Simulation summary

When an isolated slab with 8 metal-atom layers built from bulk ferroelectric Pca21 HfO2 in the (010) orientation (polar c axis, 2 O replaced with F (2 F per O) on each face of a 26 Å² surface cell) is calculated with r2SCAN+rVV10 (remark: not checked against measurements), the surface energy σ (mean of both faces, relative to the crystal and free HF and H2O at 0 K) is -1.03 J/m², the energy above the monoclinic bulk (space group P21/c), with HF and H2O referenced to the free molecules at 0 K is -166.8 meV per cation, the polymorph energy of the bulk from which the slab was cut, measured from the monoclinic (P21/c) bulk is 44.8 meV per cation, the reaction energy relative to the bare film per O replaced by 2 F, consuming HF and releasing H2O (negative if favorable) is -2.760 eV, the absolute electrostatic potential energy difference between the vacuum regions on either side of the slab is 0.00 eV and the ionisation potential shift relative to the clean slab (measured from the bulk valence band maximum, averaged over the two faces) is -0.08 eV.
When a t-ZrO2 (101) slab in vacuum (P42/nmc, 5 cation layers) (each surface loses 4 O per 45 Å² cell and gains 2 F per O lost, hkl referred to a 3.6 × 3.6 × 5.2 Å cell) is calculated with r2SCAN+rVV10 (remark: not checked against measurements; it may have no barrier to the lower form; only metastable), the surface energy σ (mean of both faces, relative to the crystal and free HF and H2O at 0 K) is -0.95 J/m², the energy above the monoclinic bulk (space group P21/c), with HF and H2O referenced to the free molecules at 0 K is -208.2 meV per cation, the reaction energy relative to the bare film per O replaced by 2 F, consuming HF and releasing H2O (negative if favorable) is -1.709 eV, the excess energy over the most stable geometry identified for the same slab is 50 meV per cation, the absolute electrostatic potential energy difference between the vacuum regions on either side of the slab is 0.00 eV and the ionisation potential shift relative to the clean slab (measured from the bulk valence band maximum, averaged over the two faces) is 0.62 eV.